Simulation summary

Task: estimate the PBEsol result for trigonal Au₂FrKTe₂ (space group P3̄m1, trigonal).
Answer: ΔE_f -0.6 eV/atom

Q: What does r2SCAN give for Ta2Rh2Cu2Ni3Pt3 (space group R3m) (2 + 2 superlattice)?
A: The ΔE_f is -0.2 eV/atom.

Task: estimate the HSE06 result for hexagonal O₃W (space group P6₃, hexagonal) (remark: doubtful: two programs disagree under PBEsol).
Answer: ΔE_f -2.0 eV/atom
Measurements on O3W (P21/c) find a formation enthalpy of -2.17 eV/atom.

Task: estimate the SevenNet-l3i5 (machine-learned potential) result for monoclinic CHfSiZr (space group Pm, monoclinic).
Answer: ΔE_f -0.8 eV/atom

Q: What does r2SCAN give for Pb2H2O2ClBr (space group P3m1)?
A: The ΔE_f is -1.2 eV/atom.

Task: estimate the MS-PBEl result for tetragonal BaCu₆Si₂Sr (space group P4̄m2, tetragonal) (1 + 1 superlattice) (remark: doubtful: it includes the strain energy of another functional's geometry).
Answer: ΔE_f -0.1 eV/atom

Q: What does r2SCAN give for Pb3SnTe4 (space group C2/m)?
A: The ΔE_f is -0.4 eV/atom.

Task: estimate the PBEsol+D3(BJ) result for Sr4CuAuBi2 (space group P4/mmm) (1 + 1 superlattice) (remark: doubtful: it includes the strain energy of another functional's geometry).
Answer: ΔE_f -0.7 eV/atom

Task: estimate the HSE06 result for hexagonal AlSb (space group P6₃/mmc, hexagonal).
Answer: ΔE_f 0.0 eV/atom
Measurements on AlSb (zincblende, F-43m) find a formation enthalpy of -50.4 kJ/mol (298.15 K).

Task: estimate the r2SCAN+rVV10 result for triclinic Ge₂Po₂STe (space group P1̄, triclinic) (2 + 2 superlattice) (remark: doubtful: it includes the strain energy of another functional's geometry).
Answer: ΔE_f 0.0 eV/atom

Q: What does r2SCAN give for monoclinic Al₂AsP₂SbTl₂ (space group Pm, monoclinic) (2 + 2 superlattice)?
A: The ΔE_f is -0.2 eV/atom.

Q: What does LDA give for orthorhombic BrClIn₂ (space group Pmmm, orthorhombic) (3 + 3 superlattice) (remark: doubtful: it includes the strain energy of another functional's geometry)?
A: The ΔE_f is -0.9 eV/atom.